Computed values

According to EV93, the (001) surface plane of Ti4HfN4 (I4/m) (d_slab = 8.4 Å) has an average DOS within approximately ±0.2 eV of the Fermi level of 0.473 states/eV per atom.
At the DFT (PBEsol) level, Hg9Be2MgS6Te6 (Cm) shows an E_form of -0.27 eV atom⁻¹.
At the hybrid DFT (HSE06) level, a neutral V-on-Cr antisite in V4Cr2Mn3 (P-3m1) (36-atom cell) shows an average DOS within approximately ±0.4 eV of the Fermi level of 0.397 states/eV per atom.
According to hybrid DFT (HSE06), the (100) surface plane of CaSr4S5 (I4/mmm) (d_slab = 6.3 Å) has a calculated min. direct gap of 2.155 eV.